According to HSE06+BSE, tetragonal scheelite BiVO4 has a binding energy Eb of the lowest-energy direct exciton of 0.300 eV, a first bright exciton energy EX of 3.040 eV, an E_onset (α = 10 μm⁻¹) of 2.871 eV, a reflectivity at 589 nm of 21.70 % and a 589 nm refractive index of 2.744. Measurements on BiVO4 (phase not stated) find a refractive index of 2.45 (at 670 nm, mean index).

At the HSE06+BSE level, trigonal K6OS2 [P-3m1] shows a binding energy Eb of the lowest-energy direct exciton of 0.809 eV and a first bright exciton energy EX of 2.256 eV.

At the HSE06+BSE level, monoclinic YSF [C2/m] shows a binding energy Eb of the lowest-energy direct exciton of 0.537 eV and a refractive index at 589 nm including excitonic effects of 2.224.

According to G0W0+BSE, orthorhombic Na2GeO3 [Cmc2_1] has a binding energy Eb of the lowest-energy direct exciton of 1.131 eV, a first bright exciton energy EX of 5.564 eV and a refractive index at 589 nm including excitonic effects of 1.629. In experiments on it, the refractive index is 1.59 (orthorhombic, at 589 nm).

At the HSE06+BSE level, tetragonal Rb2CuAuC4 [P4/mmm] (1 + 1 superlattice) (remark: doubtful: differences from other cells or methods may come from unequal k-meshes, smearings or other settings) shows a binding energy Eb of the lowest-energy direct exciton of 1.044 eV, a first bright exciton energy EX of 2.248 eV and an E_onset (α = 10 μm⁻¹) of 2.059 eV.

According to HSE06+BSE, rutile-type ZrO2 has a binding energy Eb of the lowest-energy direct exciton of 0.487 eV and a refractive index at 589 nm including excitonic effects of 2.196. When ZrO2 (phase not stated) is measured, the refractive index is 2.2 (at 633 nm).

At the HSE06+BSE level, orthorhombic RbTlF2 [Amm2] (1 + 1 superlattice) shows a binding energy Eb of the lowest-energy direct exciton of 0.756 eV, a first bright exciton energy EX of 3.226 eV and a refractive index at 589 nm including excitonic effects of 2.023.

At the HSE06+BSE level, rhombohedral KNbO3 [R3m] shows a binding energy Eb of the lowest-energy direct exciton of 0.656 eV, a first bright exciton energy EX of 4.110 eV, an E_onset (α = 10 μm⁻¹) of 4.017 eV, a reflectivity at 589 nm of 16.20 % and a 589 nm refractive index of 2.348. When KNbO3 (Amm2) is measured, the refractive index is 2.2 (single crystal, at 633 nm).

According to evGW+BSE, PNBrCl [Cm] (1 + 1 superlattice) has a binding energy Eb of the lowest-energy direct exciton of 2.135 eV, a first bright exciton energy EX of 5.994 eV and a refractive index at 589 nm including excitonic effects of 1.706.